First-principles data

| crystal | system | method | remark | E_slab+ads − E_slab − E_ads,free [eV] |
|---|---|---|---|---|
| HfF4 on amorphous SiO2 with fluorine at 4.1 per nm² | molecular adsorbate, areal density 0.69 nm⁻² | ωB97M-V//r2SCAN+rVV10 | not checked against measurements; one small patch, and a learned potential made the glass; the surface is metastable, as it has a lower form | -0.77 |